Simulation summary

Formula  Symmetry  System  Functional  Remark  Quadrupole coupling eQVzz/h of ²⁷Al [MHz]  Field-gradient asymmetry η  Net spin on the atom (in its Voronoi cell) [electrons]  Net s spin on the atom (in its PAW sphere) [electrons]  Net p spin on the atom (in its PAW sphere) [electrons]  Net d spin on the atom (in its PAW sphere) [electrons]
α-Al2O3  R-3c  fluorine-for-oxygen substitution, charge 0, spin 1/2, about C2 symmetry, nucleus: Al with 5 O at 1.82 to 2.02 Å, with the most spin, mean of 2 alike  DFT-HSE06  this charge is never the stable one  -5.07  0.28  0.212  0.061  0.051  0.015